First-principles data

Crystal & Space group & System & Theory & Remark & Result \\
\hline
trigonal BaHfP2O8 & No. 164 & mobile electrons & HSE06 with spin–orbit coupling & - & absolute Seebeck coefficient S(T = 600 K) at doping level N = 1e+18 cm⁻³ -552 μV/K; absolute Seebeck coefficient S(T = 600 K) at doping level N = 1e+19 cm⁻³ -356 μV/K; absolute Seebeck coefficient S(T = 600 K) at doping level N = 1e+20 cm⁻³ -172 μV/K; absolute Seebeck coefficient S(T = 600 K) at doping level N = 1e+21 cm⁻³ -42 μV/K \\
ZnGaPS & R3m & electrons & HSE06 with spin–orbit coupling & - & absolute Seebeck coefficient S(T = 600 K) at doping level N = 1e+18 cm⁻³ -573 μV/K; absolute Seebeck coefficient S(T = 600 K) at doping level N = 1e+19 cm⁻³ -377 μV/K; absolute Seebeck coefficient S(T = 600 K) at doping level N = 1e+20 cm⁻³ -195 μV/K; absolute Seebeck coefficient S(T = 600 K) at doping level N = 1e+21 cm⁻³ -83 μV/K \\
CaMgIn4S8 & R3m & electrons & r2SCAN with spin–orbit coupling & - & absolute Seebeck coefficient S(T = 600 K) at doping level N = 1e+18 cm⁻³ -343 μV/K; absolute Seebeck coefficient S(T = 600 K) at doping level N = 1e+19 cm⁻³ -162 μV/K; absolute Seebeck coefficient S(T = 600 K) at doping level N = 1e+20 cm⁻³ -50 μV/K \\
thortveitite-type calcium pyroarsenate & No. 12 & p-type carriers & HSE06 with spin–orbit coupling & - & absolute Seebeck coefficient S(T = 600 K) at doping level N = 1e+18 cm⁻³ 800 μV/K; absolute Seebeck coefficient S(T = 600 K) at doping level N = 1e+19 cm⁻³ 601 μV/K; absolute Seebeck coefficient S(T = 600 K) at doping level N = 1e+20 cm⁻³ 403 μV/K; absolute Seebeck coefficient S(T = 600 K) at doping level N = 1e+21 cm⁻³ 210 μV/K \\
orthorhombic AuLaBaTe3 & No. 63 & p-type carriers & r2SCAN with spin–orbit coupling & The undoped crystal's own electrons and holes change the coefficient by 10 μV/K or more up to 10¹⁸ per cm³ at 900 K, and the second set's often at heavier doping and lower temperature too. Those values hang on the gap, and on giving electrons and holes the same relaxation time. r2SCAN usually makes a gap too narrow. HSE06 gives these bands a gap of 1.17 eV & absolute Seebeck coefficient S(T = 600 K) at doping level N = 1e+18 cm⁻³ 519 μV/K; absolute Seebeck coefficient S(T = 600 K) at doping level N = 1e+19 cm⁻³ 326 μV/K; absolute Seebeck coefficient S(T = 600 K) at doping level N = 1e+20 cm⁻³ 165 μV/K; absolute Seebeck coefficient S(T = 600 K) at doping level N = 1e+21 cm⁻³ 52 μV/K \\
trigonal VNbBaO6 & No. 143 & p-type carriers & r2SCAN with spin–orbit coupling & - & absolute Seebeck coefficient S(T = 600 K) at doping level N = 1e+18 cm⁻³ 772 μV/K; absolute Seebeck coefficient S(T = 600 K) at doping level N = 1e+19 cm⁻³ 574 μV/K; absolute Seebeck coefficient S(T = 600 K) at doping level N = 1e+20 cm⁻³ 380 μV/K; absolute Seebeck coefficient S(T = 600 K) at doping level N = 1e+21 cm⁻³ 207 μV/K \\
C14H12CdN8S2 & P-1 & electrons & HSE06 with spin–orbit coupling & The electrons are so heavy that they may hop rather than move in bands, which the calculation assumes & absolute Seebeck coefficient S(T = 600 K) at doping level N = 1e+18 cm⁻³ -738 μV/K; absolute Seebeck coefficient S(T = 600 K) at doping level N = 1e+19 cm⁻³ -539 μV/K; absolute Seebeck coefficient S(T = 600 K) at doping level N = 1e+20 cm⁻³ -340 μV/K; absolute Seebeck coefficient S(T = 600 K) at doping level N = 1e+21 cm⁻³ -132 μV/K \\
monoclinic TlLiHPO3 & No. 5 & mobile electrons & HSE06 with spin–orbit coupling & - & absolute Seebeck coefficient S(T = 600 K) at doping level N = 1e+18 cm⁻³ -755 μV/K; absolute Seebeck coefficient S(T = 600 K) at doping level N = 1e+19 cm⁻³ -557 μV/K; absolute Seebeck coefficient S(T = 600 K) at doping level N = 1e+20 cm⁻³ -359 μV/K; absolute Seebeck coefficient S(T = 600 K) at doping level N = 1e+21 cm⁻³ -164 μV/K \\
paracelsian (barium aluminosilicate) & - & mobile electrons & r2SCAN with spin–orbit coupling & - & absolute Seebeck coefficient S(T = 600 K) at doping level N = 1e+18 cm⁻³ -488 μV/K; absolute Seebeck coefficient S(T = 600 K) at doping level N = 1e+19 cm⁻³ -293 μV/K; absolute Seebeck coefficient S(T = 600 K) at doping level N = 1e+20 cm⁻³ -120 μV/K \\
monoclinic SnGa4O8 & No. 12 & p-type carriers & r2SCAN with spin–orbit coupling & - & absolute Seebeck coefficient S(T = 600 K) at doping level N = 1e+18 cm⁻³ 778 μV/K; absolute Seebeck coefficient S(T = 600 K) at doping level N = 1e+19 cm⁻³ 580 μV/K; absolute Seebeck coefficient S(T = 600 K) at doping level N = 1e+20 cm⁻³ 381 μV/K; absolute Seebeck coefficient S(T = 600 K) at doping level N = 1e+21 cm⁻³ 182 μV/K \\
Zn2Al2S5 & P21 & holes & r2SCAN with spin–orbit coupling & - & absolute Seebeck coefficient S(T = 600 K) at doping level N = 1e+18 cm⁻³ 706 μV/K; absolute Seebeck coefficient S(T = 600 K) at doping level N = 1e+19 cm⁻³ 508 μV/K; absolute Seebeck coefficient S(T = 600 K) at doping level N = 1e+20 cm⁻³ 313 μV/K; absolute Seebeck coefficient S(T = 600 K) at doping level N = 1e+21 cm⁻³ 142 μV/K \\
thenardite-type cadmium orthosilicate & - & p-type carriers & HSE06 with spin–orbit coupling & - & absolute Seebeck coefficient S(T = 600 K) at doping level N = 1e+18 cm⁻³ 818 μV/K; absolute Seebeck coefficient S(T = 600 K) at doping level N = 1e+19 cm⁻³ 620 μV/K; absolute Seebeck coefficient S(T = 600 K) at doping level N = 1e+20 cm⁻³ 424 μV/K; absolute Seebeck coefficient S(T = 600 K) at doping level N = 1e+21 cm⁻³ 239 μV/K \\
hexagonal titanium diboride & - & p-type carriers & r2SCAN with spin–orbit coupling & The undoped crystal's own electrons and holes change the coefficient by 10 μV/K or more up to 10²¹ per cm³ at 300 K, up to 10²¹ at 600 K and up to 10²¹ at 900 K, and the second set's often at heavier doping and lower temperature too. Those values, of which some even have their sign reversed, hang on the overlap, and on giving electrons and holes the same relaxation time. r2SCAN can close a real gap & absolute Seebeck coefficient S(T = 600 K) at doping level N = 1e+18 cm⁻³ -35 μV/K; absolute Seebeck coefficient S(T = 600 K) at doping level N = 1e+19 cm⁻³ -35 μV/K; absolute Seebeck coefficient S(T = 600 K) at doping level N = 1e+20 cm⁻³ -35 μV/K; absolute Seebeck coefficient S(T = 600 K) at doping level N = 1e+21 cm⁻³ -35 μV/K \\
monoclinic KSbB2O6 & No. 9 & p-type carriers & r2SCAN with spin–orbit coupling & The holes are so heavy that they may hop rather than move in bands, which the calculation assumes & absolute Seebeck coefficient S(T = 600 K) at doping level N = 1e+18 cm⁻³ 768 μV/K; absolute Seebeck coefficient S(T = 600 K) at doping level N = 1e+19 cm⁻³ 569 μV/K; absolute Seebeck coefficient S(T = 600 K) at doping level N = 1e+20 cm⁻³ 371 μV/K; absolute Seebeck coefficient S(T = 600 K) at doping level N = 1e+21 cm⁻³ 172 μV/K \\
orthorhombic ZnBaTe2O7 & No. 40 & mobile electrons & HSE06 with spin–orbit coupling & - & absolute Seebeck coefficient S(T = 600 K) at doping level N = 1e+18 cm⁻³ -656 μV/K; absolute Seebeck coefficient S(T = 600 K) at doping level N = 1e+19 cm⁻³ -457 μV/K; absolute Seebeck coefficient S(T = 600 K) at doping level N = 1e+20 cm⁻³ -259 μV/K; absolute Seebeck coefficient S(T = 600 K) at doping level N = 1e+21 cm⁻³ -65 μV/K \\
Ca3W2N6 & I4/mmm & electrons & HSE06 with spin–orbit coupling & - & absolute Seebeck coefficient S(T = 600 K) at doping level N = 1e+18 cm⁻³ -2 μV/K; absolute Seebeck coefficient S(T = 600 K) at doping level N = 1e+19 cm⁻³ -2 μV/K; absolute Seebeck coefficient S(T = 600 K) at doping level N = 1e+20 cm⁻³ -3 μV/K; absolute Seebeck coefficient S(T = 600 K) at doping level N = 1e+21 cm⁻³ -12 μV/K \\
CaBi2 & Cmcm & electrons & r2SCAN with spin–orbit coupling & The undoped crystal's own electrons and holes change the coefficient by 10 μV/K or more up to 10²¹ per cm³ at 300 K, up to 10²¹ at 600 K and up to 10²¹ at 900 K, and the second set's often at heavier doping and lower temperature too. Those values hang on the overlap, and on giving electrons and holes the same relaxation time. r2SCAN can close a real gap & absolute Seebeck coefficient S(T = 600 K) at doping level N = 1e+18 cm⁻³ -32 μV/K; absolute Seebeck coefficient S(T = 600 K) at doping level N = 1e+19 cm⁻³ -32 μV/K; absolute Seebeck coefficient S(T = 600 K) at doping level N = 1e+20 cm⁻³ -31 μV/K; absolute Seebeck coefficient S(T = 600 K) at doping level N = 1e+21 cm⁻³ -21 μV/K \\
monoclinic Sc2BaF8 & No. 12 & p-type carriers & r2SCAN with spin–orbit coupling & The holes are so heavy that they may hop rather than move in bands, which the calculation assumes & absolute Seebeck coefficient S(T = 600 K) at doping level N = 1e+18 cm⁻³ 835 μV/K; absolute Seebeck coefficient S(T = 600 K) at doping level N = 1e+19 cm⁻³ 637 μV/K; absolute Seebeck coefficient S(T = 600 K) at doping level N = 1e+20 cm⁻³ 438 μV/K; absolute Seebeck coefficient S(T = 600 K) at doping level N = 1e+21 cm⁻³ 235 μV/K \\
orthorhombic InP5 & No. 26 & p-type carriers & HSE06 with spin–orbit coupling & - & absolute Seebeck coefficient S(T = 600 K) at doping level N = 1e+18 cm⁻³ 614 μV/K; absolute Seebeck coefficient S(T = 600 K) at doping level N = 1e+19 cm⁻³ 417 μV/K; absolute Seebeck coefficient S(T = 600 K) at doping level N = 1e+20 cm⁻³ 228 μV/K; absolute Seebeck coefficient S(T = 600 K) at doping level N = 1e+21 cm⁻³ 93 μV/K \\
tetragonal ordered Sr0.8Ca0.2F2 & No. 87 & p-type carriers & r2SCAN with spin–orbit coupling & - & absolute Seebeck coefficient S(T = 600 K) at doping level N = 1e+18 cm⁻³ 880 μV/K; absolute Seebeck coefficient S(T = 600 K) at doping level N = 1e+19 cm⁻³ 682 μV/K; absolute Seebeck coefficient S(T = 600 K) at doping level N = 1e+20 cm⁻³ 484 μV/K; absolute Seebeck coefficient S(T = 600 K) at doping level N = 1e+21 cm⁻³ 290 μV/K \\
monoclinic ZrPdSr2O6 & No. 14 & p-type carriers & r2SCAN with spin–orbit coupling & The undoped crystal's own electrons and holes change the coefficient by 10 μV/K or more up to 10¹⁸ per cm³ at 900 K, and the second set's often at heavier doping and lower temperature too. Those values hang on the gap, and on giving electrons and holes the same relaxation time. r2SCAN usually makes a gap too narrow. HSE06 gives these bands a gap of 2.92 eV & absolute Seebeck coefficient S(T = 600 K) at doping level N = 1e+18 cm⁻³ 837 μV/K; absolute Seebeck coefficient S(T = 600 K) at doping level N = 1e+19 cm⁻³ 639 μV/K; absolute Seebeck coefficient S(T = 600 K) at doping level N = 1e+20 cm⁻³ 441 μV/K; absolute Seebeck coefficient S(T = 600 K) at doping level N = 1e+21 cm⁻³ 245 μV/K \\
monoclinic CdHg2Te3 & No. 9 & mobile electrons & r2SCAN with spin–orbit coupling & The undoped crystal's own electrons and holes change the coefficient by 10 μV/K or more up to 10¹⁸ per cm³ at 300 K, up to 10¹⁸ at 600 K and up to 10¹⁹ at 900 K, and the second set's often at heavier doping and lower temperature too. Those values hang on the gap, and on giving electrons and holes the same relaxation time. r2SCAN can close a real gap. HSE06 gives these bands a gap of 0.18 eV & absolute Seebeck coefficient S(T = 600 K) at doping level N = 1e+18 cm⁻³ -74 μV/K; absolute Seebeck coefficient S(T = 600 K) at doping level N = 1e+19 cm⁻³ -78 μV/K \\
monoclinic AgY2P2O & No. 12 & p-type carriers & r2SCAN with spin–orbit coupling & The undoped crystal's own electrons and holes change the coefficient by 10 μV/K or more up to 10¹⁹ per cm³ at 300 K, up to 10²⁰ at 600 K and up to 10²⁰ at 900 K, and the second set's often at heavier doping and lower temperature too. Those values, of which some even have their sign reversed, hang on the gap, and on giving electrons and holes the same relaxation time. r2SCAN usually makes a gap too narrow. HSE06 gives these bands a gap of 0.35 eV & absolute Seebeck coefficient S(T = 600 K) at doping level N = 1e+18 cm⁻³ -1 μV/K; absolute Seebeck coefficient S(T = 600 K) at doping level N = 1e+19 cm⁻³ 54 μV/K; absolute Seebeck coefficient S(T = 600 K) at doping level N = 1e+20 cm⁻³ 177 μV/K; absolute Seebeck coefficient S(T = 600 K) at doping level N = 1e+21 cm⁻³ 62 μV/K \\
monoclinic TaAg3Ca2O6 & No. 12 & p-type carriers & HSE06 with spin–orbit coupling & - & absolute Seebeck coefficient S(T = 600 K) at doping level N = 1e+18 cm⁻³ 843 μV/K; absolute Seebeck coefficient S(T = 600 K) at doping level N = 1e+19 cm⁻³ 644 μV/K; absolute Seebeck coefficient S(T = 600 K) at doping level N = 1e+20 cm⁻³ 446 μV/K; absolute Seebeck coefficient S(T = 600 K) at doping level N = 1e+21 cm⁻³ 246 μV/K \\
hexagonal strontium hydroxychloride (Sr(OH)Cl) & No. 186 & mobile electrons & r2SCAN with spin–orbit coupling & - & absolute Seebeck coefficient S(T = 600 K) at doping level N = 1e+18 cm⁻³ -471 μV/K; absolute Seebeck coefficient S(T = 600 K) at doping level N = 1e+19 cm⁻³ -276 μV/K; absolute Seebeck coefficient S(T = 600 K) at doping level N = 1e+20 cm⁻³ -108 μV/K \\
x-dicalcium silicate & - & p-type carriers & HSE06 with spin–orbit coupling & The holes are so heavy that they may hop rather than move in bands, which the calculation assumes & absolute Seebeck coefficient S(T = 600 K) at doping level N = 1e+18 cm⁻³ 816 μV/K; absolute Seebeck coefficient S(T = 600 K) at doping level N = 1e+19 cm⁻³ 618 μV/K; absolute Seebeck coefficient S(T = 600 K) at doping level N = 1e+20 cm⁻³ 420 μV/K; absolute Seebeck coefficient S(T = 600 K) at doping level N = 1e+21 cm⁻³ 221 μV/K \\
tetragonal ordered BaHf0.25Ti0.75O3 & No. 107 & mobile electrons & r2SCAN with spin–orbit coupling & - & absolute Seebeck coefficient S(T = 600 K) at doping level N = 1e+18 cm⁻³ -632 μV/K; absolute Seebeck coefficient S(T = 600 K) at doping level N = 1e+19 cm⁻³ -434 μV/K; absolute Seebeck coefficient S(T = 600 K) at doping level N = 1e+20 cm⁻³ -246 μV/K; absolute Seebeck coefficient S(T = 600 K) at doping level N = 1e+21 cm⁻³ -111 μV/K \\
tetragonal GaNi2Hf2Sb & No. 122 & mobile electrons & r2SCAN with spin–orbit coupling & The undoped crystal's own electrons and holes change the coefficient by 10 μV/K or more up to 10¹⁸ per cm³ at 600 K and up to 10¹⁹ at 900 K, and the second set's often at heavier doping and lower temperature too. Those values hang on the gap, and on giving electrons and holes the same relaxation time. HSE06 gives these bands a gap of 0.50 eV & absolute Seebeck coefficient S(T = 600 K) at doping level N = 1e+18 cm⁻³ -371 μV/K; absolute Seebeck coefficient S(T = 600 K) at doping level N = 1e+19 cm⁻³ -439 μV/K; absolute Seebeck coefficient S(T = 600 K) at doping level N = 1e+20 cm⁻³ -254 μV/K; absolute Seebeck coefficient S(T = 600 K) at doping level N = 1e+21 cm⁻³ -92 μV/K \\
monoclinic ScLaGeO5 & No. 15 & p-type carriers & r2SCAN with spin–orbit coupling & - & absolute Seebeck coefficient S(T = 600 K) at doping level N = 1e+18 cm⁻³ 797 μV/K; absolute Seebeck coefficient S(T = 600 K) at doping level N = 1e+19 cm⁻³ 599 μV/K; absolute Seebeck coefficient S(T = 600 K) at doping level N = 1e+20 cm⁻³ 403 μV/K; absolute Seebeck coefficient S(T = 600 K) at doping level N = 1e+21 cm⁻³ 221 μV/K \\
orthorhombic Bi2OS2 & No. 36 & p-type carriers & r2SCAN with spin–orbit coupling & The undoped crystal's own electrons and holes change the coefficient by 10 μV/K or more up to 10¹⁸ per cm³ at 900 K, and the second set's often at heavier doping and lower temperature too. Those values hang on the gap, and on giving electrons and holes the same relaxation time. r2SCAN usually makes a gap too narrow. HSE06 gives these bands a gap of 1.29 eV & absolute Seebeck coefficient S(T = 600 K) at doping level N = 1e+18 cm⁻³ 594 μV/K; absolute Seebeck coefficient S(T = 600 K) at doping level N = 1e+19 cm⁻³ 396 μV/K; absolute Seebeck coefficient S(T = 600 K) at doping level N = 1e+20 cm⁻³ 208 μV/K; absolute Seebeck coefficient S(T = 600 K) at doping level N = 1e+21 cm⁻³ 73 μV/K \\
trigonal Zn2Cu2Ca3P4 & No. 164 & p-type carriers & HSE06 with spin–orbit coupling & - & absolute Seebeck coefficient S(T = 600 K) at doping level N = 1e+18 cm⁻³ 501 μV/K; absolute Seebeck coefficient S(T = 600 K) at doping level N = 1e+19 cm⁻³ 316 μV/K; absolute Seebeck coefficient S(T = 600 K) at doping level N = 1e+20 cm⁻³ 129 μV/K \\
ilmenite-type TiSnO3 & R-3 & electrons & r2SCAN with spin–orbit coupling & The undoped crystal's own electrons and holes change the coefficient by 10 μV/K or more up to 10¹⁸ per cm³ at 900 K, and the second set's often at heavier doping and lower temperature too. Those values hang on the gap, and on giving electrons and holes the same relaxation time. r2SCAN usually makes a gap too narrow. HSE06 gives these bands a gap of 1.88 eV & absolute Seebeck coefficient S(T = 600 K) at doping level N = 1e+18 cm⁻³ -793 μV/K; absolute Seebeck coefficient S(T = 600 K) at doping level N = 1e+19 cm⁻³ -594 μV/K; absolute Seebeck coefficient S(T = 600 K) at doping level N = 1e+20 cm⁻³ -396 μV/K; absolute Seebeck coefficient S(T = 600 K) at doping level N = 1e+21 cm⁻³ -196 μV/K \\